Within PBEsol, a (100) slab of beta-tin-type InSb (I-4m2, tetragonal) (thickness t = 11.6 Å) is found to have a work function φ of 4.5 eV. Experimentally, InSb (F-43m) has a work function of 4.77 eV (300 K, photoelectric emission).

Within PBE, a (11-20) slab of AlBN2 (P3m1, trigonal) (thickness t = 10.0 Å) (remark: doubtful: it includes the strain energy of another functional's geometry) is found to have a specific surface energy of 0.8 J/m2.

Al2Ti4BC (P-3m1, trigonal) was studied in PBEsol, where its density of states within about 0.4 eV of the Fermi energy equals 0.570 states/eV per atom.

The (010) surface of W3Ag (Cmmm) (8.8 Å film) was studied in PBEsol, where its average nearest-neighbor distance equals 2.645 Å, its slab thickness d between the centres of the outermost atoms equals 6.863 Å and its minimum interatomic distance equals 2.564 Å.

Ge substituting for Al in Be2Ir4GaAl (R-3m) (1 in 4) was studied in r2SCAN (remark: doubtful: the average over energy may be far from the value at the Fermi level itself, and can even change the other way), where its density of states within about 0.4 eV of the Fermi energy equals 0.212 states/eV per atom.

A neutral missing carbon atom (V_C) (next to 5 Ta and 1 Zr) in Ta4ZrC5 (C2/m, monoclinic) (30 atoms per supercell) was studied in r2SCAN, where its density of states within about 0.4 eV of the Fermi energy equals 0.296 states/eV per atom.

Within HSE06, cesium replacing rubidium (Cs_Rb) in ScCdRbN2 (Pmm2, orthorhombic) (1-in-6 replacement) is found to have a calculated largest gap near EF of 1.168 eV and a calculated energy separation between the highest filled and lowest empty states of 1.168 eV.

A neutral niobium antisite on the tantalum site (Nb_Ta) in ordered Ta0.5Nb0.5Al3 (Cmmm, orthorhombic) (32-atom supercell, referenced to the pure elements) was studied in r2SCAN, where its formation energy E_f equals -0.5 eV.

A (10-10) slab of B8 MgTe (thickness t = 7.2 Å) was studied in PBEsol, where its electron affinity χ equals 4.1 eV.

A (010) slab of Ni3Pd (P21/m, monoclinic) (thickness t = 5.4 Å) was studied in SevenNet-l3i5 (machine-learned potential), where its specific surface energy equals 1.9 J/m2.

A (11-20) slab of Cd2CaAs2 (P-3m1, trigonal) (thickness t = 6.7 Å) was studied in PBE0@PBE, where its calculated minimum direct band gap equals 1.341 eV.

A neutral missing nitrogen atom (V_N) (site 1 of 8) in ordered Ge0.5Si2.5N4 (Pm, monoclinic) (28 atoms per supercell) was studied in PBE, where its highest spin magnetic moment among all atomic sites equals 0.153 μ_B.

A (110) slab of rocksalt AgCl (Fm-3m, cubic) (thickness t = 21.2 Å) was studied in r2SCAN+rVV10 (remark: doubtful: it includes the strain energy of another functional's geometry), where its specific surface energy equals 0.6 J/m2.

Within PBE, a (11-20) slab of Al2Ti4CN (P-3m1, trigonal) (thickness t = 6.1 Å) is found to have a density of states within about 0.2 eV of the Fermi energy of 0.680 states/eV per atom.

Cu substituting for Mg (site 3 of 3) in MgZnO2 (Pm) (1 in 6) was studied in revTPSS (remark: doubtful: it includes the strain energy of another functional's geometry), where its energy of substitution equals 5.2 eV.

Within PBEsol, a (010) slab of ordered Cd0.75Zn0.25S0.25Se0.75 (Cm, monoclinic) (thickness t = 10.4 Å) is found to have an average nearest-neighbor distance of 2.468 Å, a slab thickness d between the centres of the outermost atoms of 9.008 Å and a minimum interatomic distance of 2.302 Å.

A neutral I interstitial in CsCl-type TlI (Pm-3m) (32-atom cell) was studied in r2SCAN, where its largest atomic shift in the host crystal equals 1.103 Å.

A (11-20) slab of TaWTiC3 (P3m1, trigonal) (thickness t = 4.6 Å) was studied in PBEsol, where its density of states within about 0.2 eV of the Fermi energy equals 0.590 states/eV per atom.

A neutral missing gallium atom (V_Ga) in a sheet of GaSe (36 atoms per supercell) was studied in r2SCAN, where its work function φ equals 5.9 eV.

A sheet of ordered GaSe0.5S0.5 (P63mc, hexagonal) (layer count 4) was studied in PBE+D3(BJ) (remark: doubtful), where its valence band maximum below the vacuum level equals 5.9 eV.

Al3P2As (Cm) was studied in SevenNet-0+D3(BJ) (machine-learned potential), where its E_form equals -0.5 eV/atom.

The (11-20) surface of LuF3 (P-3m1) (5.8 Å film) was studied in PW91, where its calculated minimum direct band gap equals 6.380 eV.

A (010) slab of PdTiSi2 (P21/m, monoclinic) (thickness t = 7.0 Å) was studied in PBEsol, where its density of states within about 0.2 eV of the Fermi energy equals 0.596 states/eV per atom.

Within PBE, a (0001) slab of Nb3Te4 (P63/m, hexagonal) (thickness t = 7.3 Å) is found to have a work function φ of 4.4 eV.